| Crystal | Symmetry | Method | Remark | Formation energy per atom [eV per atom] |
|---|---|---|---|---|
| ordered W₀.₂₅Mo₀.₇₅SeTe | Imm2 | rVV10 | - | -0.34 |
| ordered SnZr₀.₅Ti₀.₅O₃ | P4mm | r2SCAN | doubtful: it includes the strain energy of another functional's geometry | -2.57 |
| Li₄GeO₄ | P-1 | PBE | doubtful: it includes the strain energy of another functional's geometry | -1.94 |
| MnFe2Sn | P4/mmm | LDA | doubtful: it includes the strain energy of another functional's geometry | 0.18 |